{"compound": "SiO2 on Si3N4 (model 2)", "system": "N atom (bonded to 3 Si at 1.68 to 1.82 Å; 2.8 Å from the defect's centre; 6.6 Å into the amorphous Si3N4 from the interface) at an N dangling bond (backed by two Si) (charge -1; 5.1 Å into the amorphous Si3N4 from the interface) in a stack", "method": "HSE06 ΔSCF", "remark": "atoms' shifts narrowly missed their lab check; one small model of the interface", "EB − ⟨EB⟩ for N 1s (average taken inside the amorphous Si₃N₄ without the defect) [eV]": -0.85}
{"compound": "clean MgO(100)", "system": "N atom (bonded to 2 C and Ti, and to Mg of the surface; N-C 1.46 Å, N-Ti 1.96 Å, N-surface Mg 2.36 Å) of intact adsorbed Ti(NMe2)4, areal coverage of 0.71 per square nanometer", "method": "HSE06 ΔSCF on r²SCAN+rVV10 geometries", "remark": "not checked against measurements", "N 1s core-level shift (CLS) referenced to N bonded to 2 C and Ti in a free Ti(NMe2)4 molecule [eV]": -0.09}
{"compound": "amorphous Si3N4 with 4.3 NH2 and 4.3 NH per nm²", "system": "N atom (bonded to 3 H, and to Si of the surface; donating an H bond to N) of intact adsorbed NH3, coverage 0.86 per nm²", "method": "HSE06 ΔSCF on r²SCAN+rVV10 geometries", "remark": "not checked against measurements; one small patch, and a learned potential made the glass; the surface is metastable, as it has a lower form", "N 1s CLS relative to N coordinated to 3 H in an isolated NH₃ molecule [eV]": -0.85}
{"compound": "hydroxylated anatase TiO₂(001) slab with 4.7 terminally bound OH per nm² of surface", "system": "N atom (in C8H25HfN4; bonded to H, 2 C and Hf) of reacted Hf(NMe2)4 (turned into C8H25HfN4 (with H from the slab, on O and Ti)), areal coverage of 0.78 per square nanometer", "method": "PBEsol ΔSCF on r²SCAN+rVV10 geometries", "remark": "not checked against measurements; the real surface's full reconstruction is left out; other products may be lower", "N 1s binding energy shift relative to N bonded to 2 C and one Hf in gas-phase TDMAH [eV]": 2.02}
{"compound": "hydroxylated monoclinic HfO₂(-111) surface (2.3 terminal OH/nm², 2.3 bridging OH/nm²)", "system": "N atom (in C7H11HfN; bonded to 2 C and Hf, and to Hf of the surface) of the adsorbed product of the step O-H* + O-Hf(C5H5)(NMe2)2* → (O)2Hf(C5H5)(NMe2)* + HNMe2 (earlier: HfCp(NMe2)3 binds at O-H and loses NMe2 as HNMe2), areal coverage of 0.76 per square nanometer", "method": "HSE06 ΔSCF on r²SCAN+rVV10 geometries", "remark": "not checked against measurements; the product may have lower forms", "N 1s CLS (reference: N bonded to 2 C and 1 Hf in CpHf(NMe2)3 gas) [eV]": 0.18}
{"compound": "(101) surface of α-cristobalite SiO₂ with a single-silanol density of 4.9 nm⁻²", "system": "N atom (in a molecule with no bond to the surface; bonded to H, C and Si; accepting an H bond from O, donating an H bond to O; one of 2 alike) of intact adsorbed SiH2(NHtBu)2, areal coverage of 0.61 per square nanometer", "method": "PBEsol ΔSCF on r²SCAN+rVV10 geometries", "remark": "not checked against measurements", "core-level N 1s binding-energy shift (relative to N bonded to H, C and Si in gaseous SiH2(NHtBu)2) [eV]": 0.60}
{"compound": "bare Si(100), with buckled dimers (p(2×2))", "system": "N atom (in C2H6N; bonded to 2 C, and to Si of the surface) of reacted SiH(NMe2)3 (split into C4H13N2Si (on Si) and C2H6N (on Si)), coverage 0.85 per nm²", "method": "PBEsol ΔSCF on r²SCAN+rVV10 geometries", "remark": "not checked against measurements; other products may be lower", "EB(N 1s) − EB(N 1s, N bonded to 2 C and Si in gas-phase SiH(NMe2)3) [eV]": -0.48}
{"compound": "Si3N4 on the polar faces of Al0.25Ga0.75N", "system": "N atom (bonded to 3 Si at 1.73 to 1.79 Å; 5.7 Å into the amorphous Si3N4 from the interface at the metal face (0001) of Al0.25Ga0.75N) in a stack", "method": "r²SCAN ΔSCF on HSE06 geometries", "remark": "atoms' shifts narrowly missed their lab check; one small model of the interface; includes this model's interface dipole", "EB − ⟨EB⟩ for N 1s (average taken inside the Al₀.₂₅Ga₀.₇₅N) [eV]": 0.39}
{"compound": "bare Mo(110) slab", "system": "N atom (in C6H18HfN3; bonded to 2 C and Hf) of the adsorbed product of the step Hf(NMe2)4 → Hf(NMe2)3* + NMe2*, areal coverage of 0.89 per square nanometer", "method": "PBEsol ΔSCF on r²SCAN+rVV10 geometries", "remark": "not checked against measurements; the product may have lower forms; the hole is probably overscreened in this small cell; a charge-transfer final state, so the main line may lie higher", "N 1s core-electron binding energy shift (ΔCEBE) from N attached to 2 C and one Hf in an isolated Hf(NMe2)4 molecule after adding the work function of the surface without adsorbate [eV]": -0.06}
{"compound": "fully strained Al₀.₂₅Ga₀.₇₅N on (0001) GaN", "system": "N atom (bonded to 1 H at 1.00 Å, 1 Al at 1.91 Å and 2 Ga at 1.97 Å; bonded to the added H; 6.4 Å into the Al0.25Ga0.75N from the interface at the Ga face (0001) of GaN) at interstitial H (charge +1; 5.4 Å into the Al0.25Ga0.75N from the interface at the Ga face (0001) of GaN) in a stack", "method": "PBEsol ΔSCF on HSE06 geometries", "remark": "atoms' shifts narrowly missed their lab check; one small model of the interface; the alloy is an ordered stand-in; includes this model's interface dipole", "shift in the nitrogen 1s core-electron binding energy from its mean inside the pristine GaN [eV]": 1.08, "ΔE_init(N 1s) relative to the mean binding energy inside defect-free GaN [eV]": 0.56, "final-state contribution to the N 1s binding-energy shift relative to the mean line inside defect-free GaN [eV]": 0.52}
{"compound": "amorphous InGaZnO₄ surface with OH at an areal density of 6.9 nm⁻²", "system": "N atom (in C8H25N4Sn; bonded to H, 2 C and Sn; donating an H bond to O) of reacted Sn(NMe2)4 (turned into C8H25N4Sn (with H from the slab, on Ga and O)), areal coverage of 0.86 per square nanometer", "method": "r²SCAN ΔSCF on r²SCAN+rVV10 geometries", "remark": "not checked against measurements; one small patch, and a learned potential made the glass; the surface is metastable, as it has a lower form; other products may be lower", "ΔBE(N 1s) relative to N bound to 2 C and Sn in TDMASn vapor [eV]": 1.35, "initial-state shift ΔE_init(N 1s) relative to N bonded to 2 C and Sn in a free Sn(NMe2)4 molecule [eV]": 2.18, "final-state (screening) part of the N 1s shift (relative to N bonded to 2 C and Sn in gaseous Sn(NMe2)4) [eV]": -0.83}
{"compound": "Ir(111)-(2×2) with 0.25 ML of O in fcc sites", "system": "N atom (in C10H28N5Ta; bonded to H, 2 C and Ta) of reacted Ta(NMe2)5 (split into C10H28N5Ta (on Ir and O) and 2 × H (on Ir)), areal coverage of 0.98 per square nanometer", "method": "PBEsol ΔSCF on r²SCAN+rVV10 geometries", "remark": "not checked against measurements; other products may be lower", "ΔEB(N 1s) relative to the site-averaged EB of N bound to 2 C and Ta in PDMAT vapor, after adding the adsorbate-free surface's work function [eV]": 2.17}
{"compound": "baddeleyite (ZrO₂)", "system": "(Al_Zr–N_O) defect complex, charge +2, on the O site with 3 Zr at 2.05 to 2.16 Å, atom: N with 2 O at 1.42 to 1.46 Å, 1 Al at 1.90 Å and 1 Zr at 2.45 Å, part of the defect", "method": "PBEsol ΔSCF on r²SCAN geometries", "remark": "such values missed their lab check", "N 1s binding energy minus that of nitrogen substituting for oxygen in charge state -1 [eV]": 5.59}
{"compound": "GaN/SiO₂ heterostructure formed on the polar surfaces of GaN", "system": "N atom (bonded to 4 Ga at 1.94 to 2.05 Å; 2.0 Å from the defect's centre; 1.2 Å into the GaN from the interface at the Ga face (0001) of GaN) at a Ga dangling bond (backed by three N) (charge 0; spin moment 1 μB; 0.6 Å into the GaN from the interface at the Ga face (0001) of GaN) in a stack", "method": "PBEsol ΔSCF on HSE06 geometries", "remark": "atoms' shifts narrowly missed their lab check; one small model of the interface; the mean of any spin-split line", "shift in the nitrogen 1s core-electron binding energy from its mean inside the pristine GaN [eV]": 0.10}
{"compound": "pristine α-Al₂O₃(0001)", "system": "N atom (bonded to 2 N, and to Al of the surface) of intact adsorbed benzotriazole, areal coverage of 0.73 per square nanometer", "method": "PBEsol ΔSCF on r²SCAN+rVV10 geometries", "remark": "not checked against measurements", "core-level N 1s binding-energy shift (relative to N bonded to 2 N in gaseous benzotriazole) [eV]": 0.16}
{"compound": "bare Rh(111) slab", "system": "N atom (in H3N2; bonded to H and N, and to 2 Rh of the surface) of the adsorbed product of the step N2H4 → NHNH2* + H* (N2H4 dissociates at a bond to H), areal coverage of 1.01 per square nanometer", "method": "PBEsol ΔSCF on r²SCAN+rVV10 geometries", "remark": "not checked against measurements; the product may have lower forms", "binding-energy shift ΔEB of the N 1s level from that of N bound to 2 H and one N in gaseous N₂H₄ after addition of the adsorbate-free surface's work function φ [eV]": -1.27}
{"compound": "clean RuAl(110)", "system": "N atom (bonded to 2 C and Si, and to Ru of the surface; one of 2 alike) of intact adsorbed SiH(NMe2)3, areal coverage of 1.00 per square nanometer", "method": "r²SCAN ΔSCF on r²SCAN+rVV10 geometries", "remark": "not checked against measurements; at best metastable, as a reacted form is lower; the hole is probably overscreened in this small cell", "N 1s XPS chemical shift vs. gas-phase SiH[N(CH3)2]3 (N bonded to 2 C and Si) after adding the surface's pre-adsorption work function [eV]": 0.71, "final-state (screening) part of the N 1s shift (relative to N bonded to 2 C and Si in gaseous SiH(NMe2)3, after adding the adsorbate-free surface's work function) [eV]": -2.31}
{"compound": "zincite (ZnO)", "system": "(N_O–S_O) defect complex, charge -1, atom: N with 4 Zn at 1.90 to 1.91 Å, part of the defect", "method": "HSE06 ΔSCF on r²SCAN geometries", "remark": "such values missed their lab check", "N 1s binding energy minus that of nitrogen substituting for oxygen in charge state -1 [eV]": 0.01}
{"compound": "MIM structure with a monoclinic HfO₂(010) dielectric, TiN(001) electrodes and 3.7 × 10¹⁴ cm⁻² of excess O", "system": "N atom (bonded to 4 Ti at 1.98 to 2.19 Å and 1 La at 2.50 Å; bonded to the added La; in the electrode's outer plane) at La on Ti's site (0.5 Å outside the electrode's outer plane) in a stack", "method": "LAK ΔSCF on r²SCAN geometries", "remark": "atoms' shifts narrowly missed their lab check; one small model of the interface", "N 1s core-level shift relative to the same atom in the defect-free structure [eV]": -0.55}
{"compound": "pristine C54 TiSi₂(001)", "system": "N atom (bonded to N, and to Si and Ti of the surface) of intact adsorbed N2O, areal coverage of 0.64 per square nanometer", "method": "RPBE ΔSCF on r²SCAN+rVV10 geometries", "remark": "not checked against measurements; the thin slab distorts; the surface is metastable, as it has a lower form; at best metastable, as a reacted form is lower", "N 1s core-level shift (CLS) in binding energy from N bonded to N in the free N₂O molecule, after addition of the adsorbate-free work function [eV]": -7.20}
{"compound": "4H-SiC", "system": "(B_Si–N_C) defect complex, 4H polytype, charge 0, on the Si site with 4 C at 1.89 to 1.90 Å and the C site with 4 Si at 1.88 to 1.90 Å, atom: N with 3 Si at 1.80 Å, part of the defect", "method": "r²SCAN ΔSCF", "remark": "such values missed their lab check", "N 1s binding energy minus that of nitrogen substituting for carbon in charge state +1 [eV]": -1.67, "initial-state contribution to the N 1s core-level shift relative to substitutional N on the C site in charge state +1 [eV]": -1.73, "final-state component of the N 1s CLS (vs. N_C with q = +1) [eV]": 0.06}
{"compound": "Ru(0001) with one hcp-bound O atom per four top-layer Ru atoms (2×2 periodicity)", "system": "N atom (bonded to 2 C and Si; one of 2 alike) of intact adsorbed SiMe2(NMe2)2, areal coverage of 0.99 per square nanometer", "method": "r²SCAN ΔSCF on r²SCAN+rVV10 geometries", "remark": "not checked against measurements", "chemical shift of the nitrogen 1s binding energy relative to N with 2 C and one Si as neighbours in bis(dimethylamino)dimethylsilane vapour, with the surface's pre-adsorption work function added [eV]": -0.03, "initial-state part of the N 1s shift (relative to N bonded to 2 C and Si in gaseous SiMe2(NMe2)2, after adding the adsorbate-free surface's work function) [eV]": 2.01, "final-state (screening) part of the N 1s shift (relative to N bonded to 2 C and Si in gaseous SiMe2(NMe2)2, after adding the adsorbate-free surface's work function) [eV]": -2.04}
{"compound": "clean CoSi₂(111) surface with Si–Co–Si trilayer termination", "system": "N atom (bonded to 2 C and Sn) of intact adsorbed Sn(NMe2)4, areal coverage of 0.91 per square nanometer", "method": "PBEsol ΔSCF on r²SCAN+rVV10 geometries", "remark": "not checked against measurements; partly dissociated, with a bond stretched by over 18%; at best metastable, as a reacted form is lower; the hole is probably overscreened in this small cell; a charge-transfer final state, so the main line may lie higher", "work-function-corrected N 1s binding energy shift (adsorbate-free surface Φ added) from N bonded to 2 C and Sn in tetrakis(dimethylamido)tin(IV) vapour [eV]": -0.02}
{"compound": "Si(001) with an overlayer of Si₃N₄", "system": "N atom (bonded to 3 Si at 1.76 to 1.79 Å; 4.3 Å into the amorphous Si3N4 from the interface) in a stack", "method": "HSE06 ΔSCF", "remark": "atoms' shifts narrowly missed their lab check; one small model of the interface", "N 1s chemical shift from the average binding energy in the bulk-like region of the amorphous Si₃N₄ [eV]": 0.38}